First-principles data

Task: estimate the optB88-vdW result for NaLiCa2Tl2Sn2 (P-4m2) (remark: doubtful: it includes the strain energy of another functional's geometry).
Answer: alloy formation enthalpy from the F-43m parent compounds NaCaTlSn and LiCaTlSn 1.472 meV per atom